At the DFT-r2SCAN level, CdCr2SnO6 in R3 shows a bulk modulus of 192 GPa.

At the DFT-PBEsol level, TaSnSe2 in P63/mmc, hexagonal shows a bulk modulus of 70 GPa.

At the MACE-MPA-0 (machine-learned potential) level, Mg3HfIr8 in P3m1, trigonal shows a bulk modulus of 212 GPa.

According to EAM (force field), FeCoPd5 in R3m, rhombohedral has a bulk modulus of 191 GPa.

According to DFT-PBEsol, TiP in Fm-3m (on the lattice of ScP) has a bulk modulus of 62 GPa.

According to DFT-HSE06, Ti2Au2AlTl in P-4m2, tetragonal has a bulk modulus of 124 GPa.

According to vdW-DF2, RhPtAl2 in P4/mmm has a bulk modulus of 159 GPa.

According to DFT-PBEsol, Ga2Al2NP3 in P3m1 has a bulk modulus of 98 GPa.

At the PET-OMat-S (machine-learned potential) level, Hf5Ti3W6 in Pm shows a bulk modulus of 152 GPa.

According to PET-OMat-S (machine-learned potential), Pb5CdSe6 in C2/m, monoclinic has a bulk modulus of 48 GPa.

At the MACE-MPA-0 (machine-learned potential) level, YRh2Al2 in I4/mmm, tetragonal (at the lattice parameters of YCo2Al2) shows a bulk modulus of 205 GPa.

At the DFT-HSE06 level, MoWAl10 in P312 shows a bulk modulus of 134 GPa.